DFT results

[HSE06] Ta2Ir5RuAl4 [I4/mmm]: formation energy = -1.03 eV per atom
[HSE06] trigonal Na₂BaMnP₂O₈ [P3̄m1]: formation energy = -2.59 eV per atom
[LDA] monoclinic CoAl₂Si₂ [C2/m] (remark: doubtful: it includes the strain energy of another functional's geometry): formation energy = -0.36 eV per atom
[RPA@PBEsol] orthorhombic VRhCoIr [Pmmm] (remark: doubtful: it includes the strain energy of another functional's geometry): formation energy = -0.34 eV per atom
[MACE-MPA-0 (machine-learned potential)] YIr2In [P63/mmc]: formation energy = -0.43 eV per atom
[r2SCAN+SOC] cubic Mg₆SnSiNF [F4̄3m]: formation energy = -0.75 eV per atom
[RPA@PBEsol] tetragonal Na₂NiH₄ [I4/mmm] (remark: doubtful: it includes the strain energy of another functional's geometry): formation energy = -0.14 eV per atom
[PET-OMAD-S (machine-learned potential)] monoclinic ZrPtSn₂S₈ [C2/m]: formation energy = -0.67 eV per atom
[WC] trigonal In₂Al₄P₃Sb₃ [P3m1] (remark: doubtful: it includes the strain energy of another functional's geometry): formation energy = -0.22 eV per atom
[r2SCAN+rVV10] trigonal Ge₂SnS₃Se₃ [P3m1]: formation energy = -0.32 eV per atom
[PET-OMAD-S (machine-learned potential)] monoclinic Sn₃Zn₃SeTe₅ [P2/m]: formation energy = -0.24 eV per atom
[r2SCAN+D3(BJ)] HfSn4S8Se2 [C2/m]: formation energy = -0.77 eV per atom